First-principles data

At the DFT-HSE06 level, the (001) surface of SrIrSi [P213] (12.9 Å film) shows an E_vac − EF of 2.87 eV.

According to DFT-PBEsol, Y3Fe8Ni intermetallic [R-3m] has a density of states within about 0.4 eV of the Fermi energy of 1.045 states/eV per atom, a spin polarisation in the vicinity of the Fermi level of -24.23 % and a largest single-site spin moment (m_max) of 2.269 Bohr magnetons.

At the evGW@r2SCAN level, a substitutional Sn impurity at the Si site (Sn_Si) in chalcopyrite zinc silicon phosphide (25% Sn) shows a calculated maximum gap around the Fermi energy of 2.005 eV and a calculated occupied-unoccupied gap of 2.005 eV. Measurements on undoped ZnSiP2 (I-42d) find a band gap of 2.08 eV (300 K, pseudodirect, reflectance spectra).

At the r2SCAN+rVV10+SOC level, HfTa2MoC4 (hafnium tantalum molybdenum carbide) [I-4m2] shows a density of states within about 0.4 eV of the Fermi energy of 0.356 states/eV per atom.

According to CHGNet 0.3.0 (machine-learned potential), the (101) surface of CsCuF3 [P4/mbm] (11.7 Å film) has an E_surf of 0.21 J/m^2.

According to DFT-HSE06, Pd2In3 [P-3m1] has a density of states within about 0.2 eV of the Fermi energy of 0.246 states/eV per atom.

According to r2SCAN+D3(BJ)-ATM+SOC, a neutral Nb vacancy (V_Nb) in ZrNbGa intermetallic [P4/nmm] (24-atom cell, from the pure elements) has a formation energy of 2.59 eV.

At the r2SCAN+rVV10 level, VPt2S6 (vanadium platinum sulfide) [P-3m1] shows a density of states within about 0.4 eV of the Fermi energy of 0.316 states/eV per atom, a spin polarisation in the vicinity of the Fermi level of 72.81 % and a largest single-site spin moment (m_max) of 1.337 Bohr magnetons.

According to r2SCAN+D3(BJ), a substitutional As impurity at the O site (As_O) in vanadium oxydifluoride (VOF2) [P2_1/c] (1 in 8) has a total spin magnetic moment of the cell of 11 Bohr magnetons and a largest single-site spin moment (m_max) of 1.608 Bohr magnetons.

According to DFT-r2SCAN, V2SnO6 [P-31m] has a density of states within about 0.4 eV of the Fermi energy of 0.418 states/eV per atom, a spin polarisation in the vicinity of the Fermi level of 99.21 % and a largest single-site spin moment (m_max) of 0.876 Bohr magnetons.

According to PBEsol+D3, the (0 1 0) face of Ga3Al3Sb2PAs3 [Cm] (6.1 Å film) has a valence band maximum below the vacuum level of 5.12 eV.

According to HSE06+D3(BJ), a substitutional Cd impurity at the Ta site (Cd_Ta) (site 1 of 2) in 4Hc-tantalum diselenide (1 in 12) (remark: doubtful: it includes the strain energy of another functional's geometry) has a ΔE_sub of 3.39 eV.

According to TASK, the (1 1 0) face of MgScNiCu intermetallic [F-43m] (4.4 Å film) has a density of states within about 0.2 eV of the Fermi energy of 0.797 states/eV per atom.

According to r2SCAN+SOC, the (10-10) face of Zr3Rh2AuAl3 intermetallic [P-62m] (18.8 Å film) (remark: doubtful: it includes the strain energy of another functional's geometry) has an E_surf of 2.14 J/m^2.

According to DFT-r2SCAN, the (0 0 1) face of Ni8Ga2Sb (nickel gallium antimonide) [C2/m] (16.4 Å film) has a calculated electronic band gap of 0.00 eV.

According to HSEsol, a 2D sheet of ZrPtSe2Te2 [Cm] (2 layers) (remark: doubtful) has an E_vac − E_CBM of 4.87 eV.